| Formula | Symmetry | Case | Functional | Result |
|---|---|---|---|---|
| HfSiO4 | I41/amd | Ni on Si's site | DD-RSH-CAM | Ni–O nearest-neighbour bond length for charge +1 1.71 angstrom; nickel displacement from the lattice site in the +1 charge state 0.25 angstrom; Ni–O nearest-neighbour bond length for charge 0 1.74 angstrom; nickel displacement from the lattice site in the 0 charge state 0.18 angstrom; Ni–O nearest-neighbour bond length for charge -1 1.78 angstrom; nickel displacement from the lattice site in the -1 charge state 0.00 angstrom |
| ordered Mg₀.₅Zn₀.₅O | #26 | Ni_Mg center, ordered phase of the alloy | HSE06 | Ni–O nearest-neighbour bond length for charge +1 1.86 angstrom; nickel displacement from the lattice site in the +1 charge state 0.01 angstrom; Ni–O nearest-neighbour bond length for charge 0 1.97 angstrom; nickel displacement from the lattice site in the 0 charge state 0.05 angstrom |